Computed values

r2SCAN meta-GGA gives TaNb2VIr4Ge4 (Pm) a magnetic moment per atom of 0.12 μB/atom.

HSE06 hybrid DFT predicts that thortveitite-type In2Ge2O7 (C2/m) has a formation energy of -1.69 eV/atom.

r2SCAN+rVV10 gives the (3-2-12) surface plane of Bi4CoRh3Te4 (R3) (spin-paired calculation) (remark: may be polar) an E_surf of 1.14 J m⁻².

DD-RSH-CAM with spin-orbit coupling gives HfOSe (P213) a theoretical band-gap energy of 3.37 eV.

r2SCAN meta-GGA predicts that L12 Cu3Zn has a shear modulus of 50 GPa and a Young's modulus of elasticity of 136 GPa.

r2SCAN meta-GGA predicts that Be2PCl (I-42d) has a magnetic moment per atom of 0.00 μB/atom.

r2SCAN+rVV10 predicts that Ag2CdSnSe3S (Cm) has a magnetic moment per atom of 0.00 μB/atom.

r2SCAN+U gives TaWO5 (C2/c) a magnetic moment per atom of 0.00 μB/atom.

Boltzmann equation in PET-MAD, on a structure that the potential relaxed and DFT didn't predicts that Ag4Al3Ge3O12I (P-43n) (temperature: 300) has a relative weight of the Wigner coherence term in κ_lat at 300 K (BTE with an ML interatomic potential) of 25.55 %, a 4ph share of the total scattering rate of heat-carrying phonons at 300 K (phonon BTE with an ML potential) of 9.6 %, a κ-weighted median phonon MFP (MLIP, BTE, 300 K) of 40.0 nm, a MLIP lattice thermal conductivity in the a direction at 300 K from the phonon BTE of 1.35 W/(m K), a MLIP-BTE κl ∥ b at 300 K of 1.35 W/(m K) and a lattice thermal conductivity along [001] at 300 K obtained by solving the BTE with MLIP force constants of 1.35 W/(m K).

r2SCAN+rVV10 predicts that the (01-18) surface plane of Ba4AgHgSnSb (R3m) (remark: may be polar) has an E_surf of 0.63 J m⁻².

r2SCAN+rVV10 predicts that RbLi2I3 (Pmn21) has a shear modulus of 4 GPa and a Young's modulus of elasticity of 11 GPa.

HSE06 hybrid DFT gives CeBiNSe2 (P4/nmm) a theoretical min. direct gap of 1.05 eV.

PBE0 gives Cs2RbTaO4 (R-3) a formation energy of -2.26 eV/atom.

strained cells' stresses (r2SCAN) predicts that CsIr5S8 (C2/m) (temperature: 600, bands: hse06, carriers: holes, doping: 19) has a longitudinal modulus used as AMSET input of 140 GPa.

r2SCAN meta-GGA predicts that Ni3Zn4Ge4 (P-43m) has a volume per atom of 15.2 Å3/atom.

r2SCAN meta-GGA gives Tb4Ga2O9 (P21/c) a mass density of 7.24 g/cc and an energy relative to competing phases of 32 meV per atom.